r2SCAN on HSE06 geometries predicts that a Mg-on-Si substitution complexed with a missing N atom in beta-Si3N4 (charge 0, spin 1/2, on the N site with 3 Si at a mean 1.73 Å, about Cs symmetry, nucleus: N with 3 Si at 1.69 to 1.75 Å, 1.69 Å from the atom with the most spin) (remark: this charge is never the stable one) has a quadrupole coupling eQVzz/h of ¹⁴N of -1.95 MHz and a net spin on the atom (in its Voronoi cell) of 0.066 electrons.
r2SCAN on HSE06 geometries predicts that a Fe-on-Ga substitution complexed with a missing Ga atom in wurtzite GaN (P6_3mc) (charge -3, spin 5/2, about C1 symmetry, nucleus: N with 1 Fe at 1.83 Å and 2 Ga at 1.85 to 1.86 Å, 1.83 Å from the atom with the most spin) has a quadrupole coupling eQVzz/h of ¹⁴N of 1.24 MHz and a net spin on the atom (in its Voronoi cell) of 0.371 electrons.